Computed values

At the DFT (PBE) level, the (10-10) surface plane of Sn2CdNi (space group P-3m1) (thickness t = 7.3 Å) shows a density of states within about 0.2 eV of the Fermi level of 0.558 states/eV per atom.